[rev-vdW-DF2] dissociation of adsorbed HI into adsorbed H and I on Ru(0001) with 6.9 preadsorbed Cl atoms per nm², 1.02 nm² surface supercell: I-H distance in the transition state (breaking bond) = 1.72 Å, magnitude of the transition state's imaginary frequency (rigid slab) = 538 cm-1, net Bader charge on the adsorbate in the transition state = 0.14 e, zero-point correction to the forward barrier = -0.07 eV